Simulation summary

At the HSE06 level, hexagonal scandium platinum selenide (Sc6PtSe2) (space group P-62m) (in the Sc6PtTe2 lattice) shows a DOS within ~0.2 eV of E_F of 0.841 states/eV per atom. According to HSE03, TaNb2Mo2W6 (space group Cm) (-3% biaxial strain in the (100) plane) has a calculated E_gap of 0.00 eV.